DFT results

r2SCAN meta-GGA gives Th2CsAs2P in P-3m1, no. 164 a mass density of 6.65 g/cm^3, an energy above the convex hull of competing phases of 7 meV/atom and a cohesive energy of 4.94 eV per atom. DFT (PBEsol) gives Al2MoO6 in P42/mnm a mass density of 4.72 g/cm^3 and an energy above the convex hull of competing phases of 55 meV/atom. r2SCAN meta-GGA predicts that Cd2TiSn2O8 in C2/m has a mass density of 6.23 g/cm^3, an energy above the convex hull of competing phases of 78 meV/atom and a cohesive energy of 4.74 eV per atom. HSE06 hybrid DFT predicts that La5Nd3O12 in I212121 has a mass density of 6.13 g/cm^3 and an energy above the convex hull of competing phases of 4 meV/atom. r2SCAN meta-GGA predicts that AlTaB4 in Immm, no. 71 has a mass density of 7.83 g/cm^3, an energy above the convex hull of competing phases of 60 meV/atom and a Fermi-level density of states of 0.15 per eV per atom. r2SCAN meta-GGA gives SnTlV2Ti7C8 in P3m1, no. 156 a mass density of 6.45 g/cm^3, a cohesive energy of 6.47 eV per atom and a Fermi-level density of states of 0.261 per eV per atom. r2SCAN meta-GGA gives Al6Gd5LaO18 in P21/m, no. 11 a mass density of 7.27 g/cm^3, an energy above the convex hull of competing phases of 9 meV/atom and a cohesive energy of 6.80 eV per atom. r2SCAN meta-GGA gives IrEr6Rb7S14 in R-3, no. 148 a mass density of 5.14 g/cm^3 and an energy above the convex hull of competing phases of 46 meV/atom. r2SCAN+rVV10 gives AgGa3V2O10 in R-3m a mass density of 5.00 g/cm^3 and a cohesive energy of 5.21 eV per atom. r2SCAN+rVV10 predicts that W3TeSe5 in Cm, no. 8 has a mass density of 9.15 g/cm^3 and a cohesive energy of 5.09 eV per atom. r2SCAN meta-GGA gives BaSi4O9 in P321 a mass density of 3.98 g/cm^3, an energy above the convex hull of competing phases of 30 meV/atom and a cohesive energy of 6.36 eV per atom. r2SCAN meta-GGA predicts that Pb2ZnSi2O7 in Fddd has a mass density of 6.36 g/cm^3, an energy above the convex hull of competing phases of 10 meV/atom and a cohesive energy of 5.27 eV per atom.